Computed values

crystal  case  method  remark  highest harmonic vibrational frequency of the defect atoms (host fixed) [cm^-1]  Bader charge on that O atom [e]
interstitial O in amorphous In-Ga-Zn oxide (In:Ga:Zn = 10:1:1)  charge -2, as an oxide ion, with O bonded to In at 2.06 Å, In at 2.22 Å, In at 2.33 Å  r²SCAN  a learned potential made the glass  542  -1.30